Simulation summary

r2SCAN predicts that ordered Sn₀.₂₅Si₀.₂₅Ge₀.₅ [I4̄2d] (-1.5% (001) biaxial strain) has an electron effective mass m* of 0.13 m0.

PET-OMat-S (machine-learned potential) gives O4 Ti1 V1 [Pc] (remark: without LO-TO splitting) a top zone-centre optical mode of 756 cm^-1.

Stillinger-Weber (force field) gives Cd3SSeTe [P3m1] a GH of 27.52 GPa, a polycrystalline Young's modulus (Hill) of 69.78 GPa, an elastic stiffness coefficient c11 of 86.02 GPa, an elastic stiffness coefficient c12 of 31.08 GPa, an elastic stiffness coefficient c13 of 30.03 GPa and an elastic stiffness coefficient c33 of 96.77 GPa.

MACE-MPA-0 (machine-learned potential) gives Ce1 Li8 O6 [R3̄] a mean atomic volume of 10.0 Å³/atom.